r2SCAN+U gives Ca2FeSbO6 in P21/c a magnetic moment of 0.00 μB per atom.

DFT-r2SCAN gives FeZn intermetallic in P4/mmm, tetragonal a magnetic moment of 1.26 μB per atom.

r2SCAN+U gives Fr2RaU2O7 in I4/mmm a magnetic moment of 0.00 μB per atom.

DFT-r2SCAN predicts that strontium indium silicide (Sr$_6$InSi$_2$) in Immm, orthorhombic has a magnetic moment of 0.18 μB per atom.

DFT-r2SCAN gives bismuth gallium chromium oxide (BiGaCrO$_6$) in P4$_2$nm, tetragonal a magnetic moment of 0.00 μB per atom.

r2SCAN+U gives cubic Ba2NiRuO6 in #225 a magnetic moment of 0.40 μB per atom.

DFT-r2SCAN predicts that lanthanum iron palladium antimonide (LaFePdSb$_2$) in P2$_1$/m, monoclinic has a magnetic moment of 0.00 μB per atom.

DFT-r2SCAN predicts that HfNbMn$_4$ intermetallic in P$\bar{3}$m1, trigonal has a magnetic moment of 0.00 μB per atom.